Computed values

compound	space group	case	method	MLFF-predicted energy of ordering for MLFF-relaxed structures not relaxed in DFT [meV per atom]
Li2CoNi6Ga3	I4/mmm, no. 139	pair: Co Ni	a learned potential, in random cells that it relaxed and DFT didn't	1